DFT results

low quartz (SiO2), vacancy-H pair (V(O)–H(i)), M_tot = 0 μ_B at q = +1, M_tot = 1 μ_B at q = 0 by r²SCAN (remark: one charge is never the lowest (negative U); this method missed its lab check) -> (+1/0) CTL above the VBM 4.28 eV, (+1/0) CTL below the CBM 2.32 eV
AlP (F-43m) with Zn on 6.25% of the Al sites (1.5×10²¹ cm⁻³), periodic array of neutral dopants, at the undoped r2SCAN lattice, no spin-orbit coupling by LAK on r²SCAN geometries (remark: the same calculation in HSE06 missed its lab check) -> computed ΔE_g on doping (host-like band edges) -0.074 eV
amorphous InGaZnO4, Zn atom (bonded to 4 O; 3.79 Å from the defect) at an O vacancy with one H 4.0 Å away (charge -1; as H on metal; the missing O was bonded to 1 In, 1 Ga and 1 Zn; the metals nearest to the vacant site are Ga at 1.4 Å, In at 1.7 Å, Zn at 2.2 Å, Zn at 3.3 Å and In at 3.5 Å) by r²SCAN (remark: such values missed their lab check; a learned potential made the glass; metals trap two of the electrons, and in HSE06 such forms are almost never as stable as charge +1) -> ⁶⁷Zn NMR quadrupolar coupling parameter C_Q 17.5 MHz, η_Q 0.44
hydroxylated MgO(111), bridging OH density 13.1/nm², band of the rock of CH3 bonded to N (mixed with the antisymmetric N-C stretch of CH3 bonded to N; the 3rd highest in wavenumber of 3 such; 6 modes per cell) at the reacting site after the step O-H* + Hf(NMe2)4 → O-Hf(NMe2)3* + HNMe2, computational cell 0.9 nm² in area by r²SCAN+rVV10 (remark: such values missed their lab check in r2SCAN+rVV10; the product may have lower forms) -> harmonic band position averaged over modes with intensities as weights 1078 cm-1, ω_harm (D in place of H) 830 cm-1
4H-SiC, Mg-P pair (Mg(Si)–P(C)), 4H polytype, charge +1, spin 1, on the quasi-cubic site of C and the quasi-cubic site of Si, about Cs symmetry, nucleus: C with 4 Si at 1.87 to 1.90 Å, 2.84 Å from the atom with the most spin, mean of 2 alike by HSE -> isotropic ¹³C hyperfine coupling constant 6.99 MHz, ¹³C anisotropic hyperfine parameter b (A∥ = a + 2b) 4.21 MHz, atomic spin population (Voronoi partitioning) 0.073 electrons, PAW-sphere s spin population of the atom 0.003 electrons, l = 1 component of the spin population in the atom's PAW sphere 0.045 electrons
WSi2 (C11b), (114)[1-10] symmetric tilt GB, Co on W site, replacing the least crowded tungsten atom, one solute atom for every 0.82 nm² by r²SCAN (remark: not checked against measurements) -> segregation energy from substitutional solution in the WSi2 bulk (negative when the solute is bound) -1.25 eV
distorted form of the adsorbate-free c-TaN(100) surface, surface Ta atom (bonded to 5 N, and to C of the adsorbate; 0.5 Å below the adsorbate-free surface's top heavy atom; one of 2 alike) beside intact adsorbed Ru(EtCp)2, adsorbed at an areal density of 0.65/nm² by r²SCAN on r²SCAN+rVV10 geometries (remark: the thin slab distorts; the surface is metastable, as it has a lower form; a lower magnetic state wasn't used; partly dissociated, with a bond stretched by over 18%; a bond of the surface opens) -> ground-state partial charge on Ta from Bader analysis 2.00 e, Bader atomic charge q(Ta) in the core-hole final state, hole charge counted 1.46 e
reaction Ni(CO)4* → Ni(CO)3* + CO* on Ni-terminated δ-Ni2Si(100) (axes b < a < c) precovered with 4.8 I per nm², slab area 1.05 × 10⁻¹⁴ cm² per cell by RPBE//rev-vdW-DF2 (remark: the saddle has no imaginary mode on a rigid slab; the layer rearranges into a higher form than its reference, and a lower one may exist) -> saddle-point energy with respect to the gaseous reactant 0.35 eV